DFT results

[r²SCAN] C1 Hf4 N3 (#221), H interstitial: H binding energy (one added atom) = -1.58 eV, ΔV on adding one H atom = 3.2 Å^3, total magnetic moment of the cell with one extra H atom relative to the pristine cell = 0.00 Bohr magnetons
[r²SCAN] Hf1 N3 Ti2 (#65), H interstitial: H binding energy (one added atom) = -2.00 eV, ΔV on adding one H atom = 3.0 Å^3, total magnetic moment of the cell with one extra H atom relative to the pristine cell = 0.00 Bohr magnetons
[r²SCAN] ZrCoNiAl (F-43m), interstitial H: H binding energy (one added atom) = -0.25 eV, ΔV on adding one H atom = 2.9 Å^3, total magnetic moment of the cell with one extra H atom relative to the pristine cell = 0.56 Bohr magnetons, decrease in total magnetic moment on adding one H atom = -0.56 Bohr magnetons
[r²SCAN] Ir1 Ni3 (#221), H interstitial: H binding energy (one added atom) = -0.25 eV, ΔV on adding one H atom = 2.7 Å^3, total magnetic moment of the cell with one extra H atom relative to the pristine cell = 0.01 Bohr magnetons, decrease in total magnetic moment on adding one H atom = -0.01 Bohr magnetons
[r²SCAN] SmAlO3 (R-3c), interstitial H (remark: 4f moments left out): H binding energy (one added atom) = -3.57 eV, ΔV on adding one H atom = 4.4 Å^3, total magnetic moment of the cell with one extra H atom relative to the pristine cell = 1 Bohr magnetons
[r²SCAN] Ga3 Ge4 Ni4 (#148), H interstitial (remark: in a cell of 22 atoms): H binding energy (one added atom) = -0.96 eV, ΔV on adding one H atom = 3.9 Å^3
[r²SCAN] Al1 Ge1 Ni1 (#216), H interstitial: H binding energy (one added atom) = -0.77 eV, ΔV on adding one H atom = 3.2 Å^3, total magnetic moment of the cell with one extra H atom relative to the pristine cell = 0.00 Bohr magnetons
[r²SCAN] A-type promethium oxide, H interstitial (remark: 4f moments left out): H binding energy (one added atom) = -2.26 eV, ΔV on adding one H atom = 1.0 Å^3, total magnetic moment of the cell with one extra H atom relative to the pristine cell = 1 Bohr magnetons
[r²SCAN+rVV10] NiAs-type vanadium phosphide, H interstitial: H binding energy (one added atom) = -0.87 eV, ΔV on adding one H atom = -0.1 Å^3, total magnetic moment of the cell with one extra H atom relative to the pristine cell = 0.04 Bohr magnetons
[r²SCAN] Ir1 Os1 V1 Zn1 (#166), H interstitial: H binding energy (one added atom) = -1.11 eV, ΔV on adding one H atom = 3.6 Å^3, total magnetic moment of the cell with one extra H atom relative to the pristine cell = 1.07 Bohr magnetons
[r²SCAN] Ga3 Zr1 (#139), H interstitial: H binding energy (one added atom) = -0.37 eV, ΔV on adding one H atom = 2.8 Å^3, total magnetic moment of the cell with one extra H atom relative to the pristine cell = 0.00 Bohr magnetons
[PBEsol] Cr4ZrN5 (I4/m), interstitial H: H binding energy (one added atom) = -1.80 eV, ΔV on adding one H atom = 3.1 Å^3, total magnetic moment of the cell with one extra H atom relative to the pristine cell = 0.44 Bohr magnetons
[r²SCAN] Mg14 Sc1 Y1 (#123), H interstitial: H binding energy (one added atom) = 0.27 eV, ΔV on adding one H atom = 3.6 Å^3, total magnetic moment of the cell with one extra H atom relative to the pristine cell = 0.00 Bohr magnetons
[r²SCAN] Ge2 Mo3 Si10 W3 (#65), H interstitial (remark: in a cell of 36 atoms): H binding energy (one added atom) = -1.38 eV, ΔV on adding one H atom = 3.1 Å^3
[r²SCAN] Ir2Al2Si (P-3m1), interstitial H: H binding energy (one added atom) = -0.20 eV, ΔV on adding one H atom = 2.0 Å^3, total magnetic moment of the cell with one extra H atom relative to the pristine cell = 0.00 Bohr magnetons
[r²SCAN] FeCo3Al4 (Im-3m), interstitial H: H binding energy (one added atom) = -0.51 eV, ΔV on adding one H atom = 5.0 Å^3, total magnetic moment of the cell with one extra H atom relative to the pristine cell = 0.89 Bohr magnetons
[r²SCAN] barium disilicate (BaSi₂O₅) (#62), H interstitial: H binding energy (one added atom) = -2.32 eV, ΔV on adding one H atom = 2.8 Å^3, total magnetic moment of the cell with one extra H atom relative to the pristine cell = 1 Bohr magnetons
[r²SCAN] Pd1 Sn1 Te1 (#198), H interstitial: H binding energy (one added atom) = -0.28 eV, ΔV on adding one H atom = 4.1 Å^3, total magnetic moment of the cell with one extra H atom relative to the pristine cell = 0.00 Bohr magnetons
[r²SCAN] δ′-dititanium nitride, H interstitial: H binding energy (one added atom) = 0.57 eV, ΔV on adding one H atom = 0.0 Å^3, total magnetic moment of the cell with one extra H atom relative to the pristine cell = 0.00 Bohr magnetons
[r²SCAN] B4 Os1 W1 (#59), H interstitial: H binding energy (one added atom) = -1.26 eV, ΔV on adding one H atom = 2.5 Å^3, total magnetic moment of the cell with one extra H atom relative to the pristine cell = 0.00 Bohr magnetons
[r²SCAN] nickel diphosphide (NiP₂) (#61), H interstitial: H binding energy (one added atom) = -1.02 eV, ΔV on adding one H atom = 5.9 Å^3, total magnetic moment of the cell with one extra H atom relative to the pristine cell = 0.00 Bohr magnetons
[r²SCAN] Ni3Pt2 (P-1), interstitial H: H binding energy (one added atom) = -0.15 eV, ΔV on adding one H atom = 1.4 Å^3, total magnetic moment of the cell with one extra H atom relative to the pristine cell = -0.68 Bohr magnetons, decrease in total magnetic moment on adding one H atom = 0.68 Bohr magnetons
[r²SCAN] Ni7 Pt1 (#225), H interstitial: H binding energy (one added atom) = -0.16 eV, ΔV on adding one H atom = 2.0 Å^3
[r²SCAN] Pt3 Sc1 Y4 (#140), H interstitial: H binding energy (one added atom) = 0.90 eV, ΔV on adding one H atom = 0.2 Å^3, total magnetic moment of the cell with one extra H atom relative to the pristine cell = 0.00 Bohr magnetons